Computed values

According to PBEsol, PbTaNbV2O11 [R3m] (-2% biaxial strain in the (0001) plane) (remark: doubtful) has a hole mass (harmonic mean over directions) of 1.918 m_e.
According to HSE06, MoZrSiC3 [P3m1] (constrained to the TiMoSiC3 lattice) has a calculated band gap of 0.00 eV.
According to PET-OMat-S (machine-learned potential), Ni6Fe5Ge [Immm] has an energy of formation of -0.10 eV/atom.
According to r2SCAN+SOC, Ga2Mn [P4/mmm] has a density of states within about 0.2 eV of the Fermi level of 0.399 states/eV per atom, a largest spin moment on one atom of 2.508 μB and a largest orbital moment on one atom, in size of 0.002 μB.
According to HSE06, TiPbGeO5 [C2/c] (pressurized to 16 GPa) has a calculated band gap of 2.75 eV.
At the WC level, Mn4WZr [F-43m] shows a density of states within about 0.2 eV of the Fermi level of 1.693 states/eV per atom.
At the PBEsol level, Al2Co5Ni [I4/mmm] (remark: doubtful) shows a magnetocrystalline anisotropy (positive for an easy axis) of -0.055 meV/atom and a magnetocrystalline anisotropy per volume (positive for an easy axis) of -0.798 MJ/m³.
At the r²SCAN level, Sn2CaSe3 [Immm] shows a hole mass (harmonic mean over directions) of 0.143 m_e.
At the rSCAN level, Lu2S2Te [Immm] shows a hole mass (harmonic mean over directions) of 0.334 m_e.
At the r²SCAN level, PbCu2As2 [I-42d] shows a density of states within about 0.2 eV of the Fermi level of 0.337 states/eV per atom.
According to SevenNet-l3i5 (machine-learned potential), CeTeF [P4/nmm] has a lowest optical phonon at the zone centre (negative if imaginary) of 53.80 cm⁻¹.
According to LDA (VWN), AlAu2Ti [P4/mmm] has a density of states within about 0.2 eV of the Fermi level of 0.899 states/eV per atom, a mean Fermi velocity of 3.977 10⁵ m/s and a largest spin moment on one atom of 0.000 μB.